{"formula": "Ca3Pt2In", "sg": "Fd-3m", "xc": "DFT (r2SCAN)", "largest atomic magnetic moment [μ_B]": 0.04, "saturation magnetisation μ_0M_s [T]": 0.04, "unsigned degree of spin polarisation at EF [%]": 6}
{"formula": "Hf3Te4", "sg": "#176", "case": "(11-20) surface plane", "xc": "DFT (r2SCAN)", "surface energy σ [J/m2]": 0.60}
{"formula": "FeGa2Mn", "sg": "#123", "xc": "DFT (r2SCAN)", "E_f [eV/atom]": -0.18}
{"formula": "Cr3NRh", "sg": "#221", "case": "compare: mixture", "xc": "BEEF-vdW", "E_f (BEEF-vdW) [eV/atom]": -0.203, "BEEF-vdW ensemble standard deviation of the formation energy [eV/atom]": 0.141, "spread in the energy relative to the mixture of competing phases [meV per atom]": 45, "proportion of ensemble members predicting it to be more stable than the competing-phase mixture [%]": 76}